{"compound": "2H-AlN", "system": "chromium incorporated on the aluminum sublattice, charge 0, spin 3/2, about Cs symmetry, nucleus: Al with 4 N at 1.89 to 1.90 Å, 3.11 Å from the atom with the most spin, mean of 2 alike", "method": "HSE06", "remark": "the isotropic part lacks core polarization", "²⁷Al Fermi contact coupling A_iso [MHz]": 6.00, "²⁷Al dipolar hyperfine coupling b (A∥ = a_iso + 2b) [MHz]": 0.76}
{"compound": "α-Al2O3", "space_group": "R-3c", "system": "Hf on Al's site next to a vacancy of Al, charge -1, spin 1/2, about C1 symmetry, nucleus: Al with 6 O at 1.85 to 1.94 Å, 1.89 Å from the atom with the most spin", "method": "DD-PBE0 on HSE06 geometries", "remark": "the isotropic part lacks core polarization", "²⁷Al Fermi contact coupling A_iso [MHz]": -20.0, "²⁷Al dipolar hyperfine coupling b (A∥ = a_iso + 2b) [MHz]": 1.14}